First-principles data

- P-4m2 AlInP2(100) [zincblende (110)] on F-43m ZnSe(110): r²SCAN+rVV10 with HSE06 band edges valence offset (film less substrate) 0.386 eV, conduction offset (film less substrate) 0.231 eV
- tetragonal BaTe₂(112)/tetragonal K₂PtCl₄(201) interface: r²SCAN+rVV10 work of separation 0.301 J/m², shortest distance across 3.21 Å, interface dipole 0.711 eV
- junction between Ga₀.₅₆₂₅In₀.₄₃₇₅Sb and In₀.₁₂₅Al₀.₃₇₅Ga₀.₅Sb, (001) orientation, at the in-plane lattice constant of In₀.₂₅Al₀.₇₅Sb: HSE06 + spin-orbit coupling electron barrier from the first layer into the second 0.422 eV, hole barrier from the first layer into the second 0.146 eV, computed first layer's gap 0.256 eV, computed second layer's gap 0.824 eV
- In₂AsP(001)/Zn interface: r²SCAN with HSE06 band edges (remark: this method failed a lab check: a barrier's change between two contacts on one III–V crystal; this method failed a lab check: a barrier's change between two nitrides or other such compounds on Si or Ge) electron barrier -0.0457 eV, hole barrier 0.796 eV
- cubic Ge(100)/tetragonal BaWO₄(001) interface: r²SCAN+rVV10 work of separation 0.649 J/m², shortest distance across 2.00 Å, interface dipole 1.43 eV
- P63/mmc MnTe(10-10) on Pmn21 Cu2MgSiSe4(010): r²SCAN+rVV10 with HSE06 band edges valence offset (film less substrate) -0.0423 eV, conduction offset (film less substrate) -1.09 eV
- rhombohedral MgCN₂(011̄2)/orthorhombic Ca₂SiO₄(110) interface, lattice match 2: r²SCAN+rVV10 work of separation 0.325 J/m², shortest distance across 2.63 Å, interface dipole 0.0877 eV
- stack with a mixed oxide of germanium (75%) and dysprosium (25%) between amorphous SiO₂ and amorphous HfO₂: r2SCAN meta-GGA (remark: a learned potential made the glass) threshold shift -0.140 V, added thickness 2.67 Å, energy per cation from its crystalline oxide 0.206 eV
- Im-3m Mo(100) on I41/amd YSi2(001): r²SCAN+rVV10 work of separation 4.49 J/m², shortest distance across 2.44 Å, contact potential -0.490 eV
- tetragonal Zr₅Te₄(110)/fcc Cu(111) interface, lattice match 2: r²SCAN+rVV10 work of separation 1.65 J/m², shortest distance across 2.54 Å, contact potential -1.40 eV
- Fm-3m HfC(100) on Pmn21 AgCd2GaS4(010): r²SCAN+rVV10 with HSE06 band edges (remark: this method failed a lab check: a barrier's change between two metals on one substrate) electron barrier 0.936 eV, hole barrier 1.29 eV
- YThN₂ (P4/mmm): r²SCAN+rVV10 work of adhesion to Cu(001) by r2SCAN+rVV10 2.20 J/m², wetting ratio with Cu(001) by r2SCAN+rVV10 0.54
- InSe(0001) [P6̄m2]/trigonal ZrS₂(0001) interface: r²SCAN+rVV10 work of separation 0.220 J/m², shortest distance across 3.40 Å, interface dipole -0.0912 eV
- trigonal ZrSe₂(0001)/hexagonal WS₂(0001) interface: r²SCAN+rVV10 work of separation 0.299 J/m², shortest distance across 3.42 Å, interface dipole 0.188 eV
- Fm-3m LuN(100) on C2/c BiVO4(010): r²SCAN+rVV10 work of separation 1.01 J/m², shortest distance across 2.27 Å, interface dipole -1.49 eV
- LiTiAl₆ (P4/mmm): r2SCAN meta-GGA volume 16 Å³/atom
- Fm-3m Pt(110) on Pm-3m LaZn(110), fit 3: r²SCAN+rVV10 work of separation 4.76 J/m², shortest distance across 2.47 Å, contact potential 2.37 eV
- titanium in aluminum at 700 K: r2SCAN meta-GGA volume added per dissolved atom 0.867 Å³
- tetragonal AlInAs₂(100) [zincblende (110)]/monoclinic Ga₂O₃(100) interface, lattice match 2: r²SCAN+rVV10 work of separation 0.650 J/m², shortest distance across 1.82 Å, interface dipole 0.556 eV
- body-centered cubic Li(111)/hexagonal Zr₅Al₃C(0001) interface: r²SCAN+rVV10 shortest distance across 2.19 Å
- P-6m2 LiPd(10-11) on P-31m CaSb2O6(11-20): r²SCAN+rVV10 with HSE06 band edges (remark: this method failed a lab check: a barrier's change between two metals on one substrate) electron barrier 1.63 eV, hole barrier 3.17 eV
- Ta2Ga (P42/mnm): r2SCAN meta-GGA smallest cell that fits ZnO(0001) within 2% 109 Å²
- BaSiS₃ (P2₁/c): r²SCAN+rVV10 bulk modulus 32 GPa
- cubic ZnAl₂O₄(110)/trigonal Si₃N₄(101̄0) interface: r²SCAN+rVV10 work of separation 3.54 J/m², shortest distance across 1.58 Å, interface dipole -0.808 eV